Simulation summary

[r²SCAN+D4] hexagonal GaP, +2.4% axial strain in the [11-20] direction: average electron effective mass = 0.33 m₀ [experimental value: GaP (F-43m): electron mass = 0.25 m_e (n-type, cyclotron mass, B along [100], pulsed-field cyclotron resonance)]
[SCAN] Sr2PbMoO6 (Fm-3m): average electron effective mass = 1.72 m₀